Computed values

formula; space group; system; method; remark; result
cubic HfK2TeO6; Fm-3m; -; HSE06; -; "calculated width of the largest electronic gap close to EF 4.367 eV; calculated highest occupied to lowest unoccupied eigenvalue gap 4.367 eV"
Mn3Fe6CoNi5; Cm; -; MEAM (force field); -; B0 172 GPa
tetragonal InKTe2; I4/mcm; -; r2SCAN; -; "C44 10.11 GPa; Poisson's ratio (Voigt–Reuss–Hill average) 0.240; longitudinal wave velocity of the polycrystalline aggregate 2.674 km/s; aggregate shear-wave velocity VS 1.564 km/s; ΘD (elastic) 157.5 K"
tetragonal MnSrSi(100) surface; P4/nmm; 5.9 Å slab; PBEsol; -; net spin moment 0.61 μ_B/atom
Heusler FeCo2Si; -; Fe-site Hf, 1/8 substitution; PBEsol; -; "cell length a 5.594 Å; mean dopant-site bond length (CN = 8) 2.507 Å; per-atom volume change ΔV/V0 2.388 %"
A15 Nb3Si; -; Nb-site Ta, 1/24 substitution; PBEsol; -; electronic DOS in a window of about ±0.4 eV centered on the Fermi energy 1.062 states/eV per atom
Bi2O2Se; C2/c; (100) surface, 12.4 Å film; PBEsol; -; electron affinity χ 3.07 eV
trigonal Sn4CuAuNi2(10-10) surface; P-3m1; 3.5 Å slab; PBEsol; -; electron work function 4.41 eV
monoclinic ordered HfS1.5Te0.5; Pm; atomically thin sheet, layer number N = 1; rev-vdW-DF2; -; formation energy per atom -1.48 eV/atom
LaTaN2O; Pbcm; (010) surface, 8.4 Å film; vdW-DF; -; ionization potential 5.04 eV
tetragonal Ni2ZrGe3; I4/mmm; -; PET-OMat-S (machine-learned potential); -; B0 130 GPa
trigonal ZrAgKF6; P312; neutral interstitial H, 27 atoms per supercell; optB86b-vdW; -; "net spin magnetization integrated over the cell 1 Bohr magnetons; max. atomic spin moment ms 0.255 Bohr magnetons"
tetragonal Ni2Ta3; I4/mmm; -; PBEsol+DMFT; -; calculated bandgap 0.00 eV
rhombohedral Ir4As4Te3Se; R3; -; HSE06; -; V/N 19.0 Å³ per atom
La3GeS2; P-3m1; -; SOGGA; -; electronic DOS in a window of about ±0.2 eV centered on the Fermi energy 0.453 states/eV per atom
gamma-WAg2O4; -; -; PBEsol; -; V/N 14.2 Å³ per atom
Sn5S8Se2; C2/m; sheet, 2 layers; rVV10; doubtful; electron effective mass m* 0.41 m0
CaYAuAg; F-43m; (110) surface, 5.0 Å film; rMS-RPBEl; -; electronic DOS in a window of about ±0.2 eV centered on the Fermi energy 0.930 states/eV per atom
Co2Ni3Cu; P-3m1; -; EAM (force field); -; lowest zone-centre optic mode frequency (negative when imaginary) 117.1 cm⁻¹
tetragonal NiCaN; P42/mmc; N-site C, 1/8 substitution; PBEsol; -; substitution energy E_sub 2.12 eV
tetragonal Pd5Fe4; I4/mmm; -; r2SCAN; doubtful: the cell's symmetry or starting geometry may have kept it from a lower structure; "cell length a 7.929 Å; cell parameter along the c axis 3.983 Å; nearest-neighbor distance averaged over all atoms 2.601 Å"
Rh5Ta4; -; (100)-oriented slab, parent-cubic {110} orientation, thickness of about 8 Å, with replacement of the outermost rhodium by cobalt; PBEsol; doubtful; max. atomic spin moment ms 0.000 Bohr magnetons
Rh2WO6; P42/mnm; (001) surface, 13.5 Å film; rMS-RPBEl; doubtful: the gap is so narrow that the bands may be crossed or inverted; calculated bandgap 0.06 eV
orthorhombic SnRh6Mg5(010) surface; Cmmm; 19.7 Å slab; vdW-DF-cx; -; electron work function 4.43 eV